Compound	System	Theory	Mean Hf–O anchoring bond length, pre-kick [angstrom]	Mean F–Hf anchoring bond length, pre-kick [angstrom]	Mean r(Hf-F) in the group before the kick [angstrom]	Total Bader charge of the group before recoil [e]	Initial Bader charge of the Hf recoil atom [e]	Mean partial charge from Bader analysis on the hafnium attached to it before momentum transfer [e]
fluorinated monoclinic HfO2(001), with 7.6 bridging F per nm², then modified (added HF: 0.9 per nm²)	recoil ejection of HfF3 from the surface, outward normal recoil on the HfF3 moiety as a whole, bridging ligands shared with neighbours included, surface coordination 4 Hf-O/2 F-Hf, Hf 1.74 Å down from the highest atom, 1.06 nm² surface cell, 0 K	r²SCAN	2.17	2.08	2.03	0.56	2.72	2.67